Calculated properties

CdSrF4 (#129) by PBE0 -> calculated minimum vertical band gap 6.854 eV
GaPt8Lu2Sb (#160) by GGA-PBEsol -> cell volume per atom 17.6 A^3/atom
CdSn3O4 (P4mm) by PBE+D3(BJ) -> E_f -1.22 eV per atom
GaB12C2 (#166), under uniaxial strain of +1.2% in the [0001] direction by PBE+D3 (remark: doubtful: the average over energy may be far from the value at the Fermi level itself, and can even change the other way) -> D(E) averaged from about 0.4 eV below to about 0.4 eV above EF 0.127 states/eV per atom
NiPt3Si4 (#6), -1% biaxial strain parallel to (001) by GGA-PBE -> first-shell Si bond distance (max.) 2.718 Å, strain along the (001) plane normal 1.001 %
BaCa4V5O15 (P1) by r²SCAN -> largest on-site spin moment 1.010 μB
Co3Li2F8 (#166) by rev-vdW-DF2 -> a-axis length 5.883 Å, c-axis length 14.93 Å, theoretical density 3.816 g/cc, nearest-neighbor distance averaged over all atoms 2.004 Å
AlTlH4 (#15) by PW91 -> calculated energy gap 1.21 eV